Computed values

Compound; Space group; System; Theory; Remark; Result
La1 Pd3 Se4; Pm3̄n; -; r²SCAN; -; volume 22.2 A^3/atom
B3 F5 O2; Cc; -; HSE06; -; calculated band gap Eg 10.74 eV
Be1 Ta4 Te4; Pbam; -; r²SCAN; -; "spin polarization P of the electric current (P < 0 for minority spin) 0.00 %; smallest unscreened plasma frequency for any polarisation direction 0.76 eV; maximum ωp along any direction with the r2SCAN meta-GGA 3.48 eV; ρ × λ 38.9 10⁻¹⁶ Ω m²; resistivity times electron mean free path along the axis where the product is smallest 15.6 10⁻¹⁶ Ω m²; ρλ along the worst axis 165.4 10⁻¹⁶ Ω m²"
Al1 Nb1 O3; Pca2₁; -; r²SCAN; -; calculated minimum direct band gap 1.71 eV
Pd5Cu2In2; Cmcm; -; PBEsol; -; "phonon contribution to the resistivity at T = 300 K along the best-conducting axis 3.48 μΩ cm; electrical resistivity anisotropy ratio (max/min) 1.40; Ziman resistivity ρe-ph at T = 77 K 0.75 μΩ cm; phonon-limited (1/ρ)(dρ/dT) at T = 300 K 0.353 % per K; τ_Drude(300 K) 33.6 fs; Drude plasma frequency ωp from PBEsol 5.90 eV"
Bi1 Cu3 La3 Sb3; C2; (110) surface plane; r²SCAN; -; E_surf 1.03 J/m^2
Ni2 Sn1 Ti2; P4₂/mnm; -; r²SCAN; -; "intermediate-to-maximum principal plasma frequency ratio 0.86; integrated solar absorptance A_sol of an optically flat surface 40 %; T_vis (daylight, 10 nm thick film) 18 %; Q_LSP (−ε′/ε″) at 633 nm 0.07; reflectance (633 nm) 59 %; ΔR between polarizations at 633 nm 8 points"
Ba1 Ge3 Ru1; I4mm; (101) surface plane; r²SCAN; -; E_surf 0.89 J/m^2
ε-Cu3Sn; Pmmn; -; r²SCAN+rVV10; -; "ωp,a 7.74 eV; plasma frequency for light polarized along b 7.48 eV; unscreened plasma frequency along c 7.28 eV; ħω_p (largest principal component) 7.74 eV"
6H-perovskite Ba₃CaRu₂O₉; -; -; r²SCAN; -; net magnetization 0.00 Bohr magnetons per atom
AgNiCoO4; P21/m; -; r²SCAN; -; ΔEf -0.95 eV atom⁻¹
Al2 Ga1 Mg1; P4/mmm; -; r²SCAN+rVV10; -; net magnetization 0.00 Bohr magnetons per atom
Ca1 In2 Rh1; Cmcm; (010) surface plane; r²SCAN; -; E_surf 0.79 J/m^2
Ag1 N4 Pa3 S2; R3m; -; r²SCAN; -; B0 132 GPa
Ga5 Si1 Sr1; P4/mmm; -; r²SCAN, for the best-conducting or the mean polarisation; -; lowest plasmon energy (best-conducting or mean polarization) 12.91 eV
Be4 Po1 Te3; P4̄3m; -; HSE06; -; calculated band gap Eg 2.22 eV
CaLu2O4; Fd-3m; -; r²SCAN0, of the electrons alone, at long wavelengths; -; "birefringence magnitude 0.000; n 1.801"
Rb6 Sn6 Tl6 Zn1; R3̄; -; r²SCAN; -; B0 16 GPa
ScIn6Se2S6; Fm-3m; -; r²SCAN; -; calculated band gap Eg 0.00 eV
Ag1 Sc1 Se2; R3̄m; -; r²SCAN; -; ΔEf -1.24 eV atom⁻¹
Cs1 Ir1 O6 Ta1; Imma; temperature: 300, mass of: Cs, mass: 60.0; Boltzmann equation in r²SCAN, with Cs's mass set to 60; -; "mean fractional linewidth ⟨Γ/ω⟩ at T = 300 K from the phonon BTE (r2SCAN, one element assigned a different mass) 2.19 %; relative coherence contribution to the lattice thermal conductivity at 300 K (BTE, r2SCAN, one element's mass changed) 9.90 %; r2SCAN BTE 4ph share of heat-carrying phonon scattering at T = 300 K with mass substitution on one element 16.9 %; mean free path above which phonons carry half of the heat at 300 K (Boltzmann transport equation, r²SCAN, altered mass for one element) 14.1 nm"
Bi3 F2 O4; P4₂/mnm; -; r²SCAN+rVV10; -; calculated band gap Eg 0.00 eV
Hg1 K2 O4 Si1; I4̄; -; HSE06; -; minimum vertical separation between the two lowest conduction bands near the CBM (HSE06) 3.94 eV
Cd3 Se4 Zn1; P4̄3m; (310) surface plane; r²SCAN; perhaps lowered by a distortion; E_surf 0.50 J/m^2